First-principles data

(111)-oriented bixbyite Sc₂O₃ with a clean surface, reaction Sc(Me2amd)3* + 3 H* (on O) → Sc vacancy holding 3 H + Sc(Me2amd)3(g) (Me2amd = N,N'-dimethylacetamidinate) at a top Sc atom (originally bonded to 5 O), 1.67 nm² cell / HSE06-D3(BJ)//r²SCAN+rVV10 (remark: not checked against measurements; a state may be metastable) / energy change on desorption of the etch product: 3.56 eV
fluorinated m-HfO₂(-111), F areal density 18.3 × 10¹⁴ cm⁻², reaction Hf(C2H5)* + 3 F* → Hf vacancy + HfF3(C2H5)(g) at a top Hf atom (originally bonded to 6 F; already out on the surface, 6.3 Å from its lattice site), in a rebuilt form of the surface, 1.31 nm² cell / HSE06-D3(BJ)//r²SCAN+rVV10 (remark: not checked against measurements; the surface has many rebuilt forms, and lower ones may exist; the surface is metastable, as it has a lower form) / energy change on desorption of the etch product: 2.45 eV
α-AlF₃ (11-20) surface, reaction Al(HCOO)3* → Al vacancy + Al(HCOO)3(g) at a top Al atom (originally bonded to 5 F), 1.39 nm² cell / RPBE//r²SCAN+rVV10 (remark: not checked against measurements; a state may be metastable) / energy change on desorption of the etch product: 2.95 eV
δ-phase ZnCl₂(100), reaction Zn(OH)2* → Zn vacancy + Zn(OH)2(g) at a top Zn atom (originally bonded to 4 Cl), 1.82 nm² cell / RPBE//r²SCAN+rVV10 (remark: not checked against measurements; a state may be metastable) / energy change on desorption of the etch product: 2.29 eV
HfF4(-111), reaction Hf(C2H5)4* → Hf vacancy + Hf(C2H5)4(g) at a top Hf atom (originally bonded to 6 F), 1.78 nm² cell / r²SCAN+rVV10 (remark: not checked against measurements) / energy change on desorption of the etch product: 2.07 eV
GaF₃(01-12) slab with one more GaF₃ unit, reaction Ga(HCOO)2* + F* → GaF(HCOO)2(g) at the added Ga atom (originally bonded to 6 F), 2.01 nm² cell / rev-vdW-DF2//r²SCAN+rVV10 (remark: not checked against measurements; a state may be metastable) / energy change on desorption of the etch product: 2.82 eV
bare CaO(100), reaction CaCl2(py)2* + 2 H* (on O) → Ca vacancy holding 2 H + CaCl2(py)2(g) (py = pyridine) at a top Ca atom (originally bonded to 5 O), 1.37 nm² cell / HSE06-D3(BJ)//r²SCAN+rVV10 (remark: not checked against measurements; a state may be metastable; crowded by its periodic images) / energy change on desorption of the etch product: 3.72 eV
α-PdCl₂ (110) surface, reaction Pd(acac)2* → Pd vacancy + Pd(acac)2(g) at a top Pd atom (originally bonded to 4 Cl), 1.55 nm² cell / HSE06-D3(BJ)//r²SCAN+rVV10 (remark: not checked against measurements; a state may be metastable) / energy change on desorption of the etch product: 2.72 eV
(110) CuCl surface, reaction Cu(CO)2* + Cl* → Cu vacancy + CuCl(CO)2(g) at a top Cu atom (originally bonded to 3 Cl), 1.60 nm² cell / RPBE//r²SCAN+rVV10 (remark: not checked against measurements; a state may be metastable; the whole slab distorted, so it may not be the real surface) / energy change on desorption of the etch product: 0.17 eV
(110)-oriented rutile TiO₂ with a bare surface, reaction Ti(SCH3)4* + 4 H* (on O) → Ti vacancy holding 4 H + Ti(SCH3)4(g) at a top Ti atom (originally bonded to 5 O), 1.15 nm² cell / r²SCAN+rVV10 (remark: not checked against measurements; a state may be metastable; sensitive to the slab's thickness) / energy change on desorption of the etch product: 3.07 eV
(110) CuI surface, reaction Cu(CH3)* → Cu vacancy + Cu(CH3)(g) at a top Cu atom (originally bonded to 3 I), 1.52 nm² cell / rev-vdW-DF2//r²SCAN+rVV10 (remark: not checked against measurements; includes a rearrangement of the surface; the vacancy's form may be peculiar to r2SCAN+rVV10) / energy change on desorption of the etch product: 2.21 eV
CoCl₂(10-14) slab with one more CoCl₂ unit, reaction Co(PEt3)* + 2 Cl* → CoCl2(PEt3)(g) at the added Co atom (originally bonded to 4 Cl), 1.49 nm² cell / ωB97M-V//r²SCAN+rVV10 (remark: not checked against measurements; another spin state is close in energy) / energy change on desorption of the etch product: 2.22 eV
fluorine-terminated bixbyite-type In₂O₃(111) with a F surface density of 3.4 nm⁻², reaction In(dmae)2* + F* → In vacancy + InF(dmae)2(g) (dmae = 2-dimethylaminoethoxide) at a top In atom (originally bonded to 3 O and 3 F), 1.78 nm² cell / r²SCAN+rVV10 (remark: not checked against measurements; a state may be metastable; crowded by its periodic images) / energy change on desorption of the etch product: 6.18 eV
(110) ZnF₂ surface, reaction Zn(DME)* + 2 F* → Zn vacancy + ZnF2(DME)(g) (DME = 1,2-dimethoxyethane) at a top Zn atom (originally bonded to 5 F), 1.65 nm² cell / ωB97M-V//r²SCAN+rVV10 (remark: not checked against measurements) / energy change on desorption of the etch product: 4.74 eV
fluorine-terminated bixbyite-type Y₂O₃(111) with a F surface density of 3.1 nm⁻², reaction Y(NMe2)* + 2 F* → Y vacancy + YF2(NMe2)(g) at a top Y atom (originally bonded to 3 O and 3 F), 1.94 nm² cell / ωB97M-V//r²SCAN+rVV10 (remark: not checked against measurements) / energy change on desorption of the etch product: 8.44 eV
(100) ScF₃ at the fivefold site, reaction Sc(OH)2* + F* → Sc vacancy + ScF(OH)2(g) at a top Sc atom (originally bonded to 5 F), 1.62 nm² cell / HSE06-D3(BJ)//r²SCAN+rVV10 (remark: not checked against measurements; includes a rearrangement of the surface; the vacancy's form may be peculiar to r2SCAN+rVV10) / energy change on desorption of the etch product: 5.98 eV
amorphous HfOF2, reaction HfH* + 3 F* → Hf vacancy + HfHF3(g) at a top Hf atom (originally bonded to 6 F), 1.39 nm² cell / ωB97M-V//r²SCAN+rVV10 (remark: not checked against measurements; one site of one small amorphous model) / energy change on desorption of the etch product: 2.90 eV
adsorbate-free CuO(111), reaction CuCl2(PMe3)2* + 2 H* (on O) → Cu vacancy holding 2 H + CuCl2(PMe3)2(g) at a top Cu atom (originally bonded to 3 O), 1.39 nm² cell / rev-vdW-DF2//r²SCAN+rVV10 (remark: not checked against measurements; a state is an ion pair, not a neutral adsorbed molecule; a state may be metastable; an electron also moves, which the equation doesn't show; another spin state is close in energy; its electronic state is in doubt; r2SCAN+rVV10 distorts this crystal's cell) / energy change on desorption of the etch product: 2.25 eV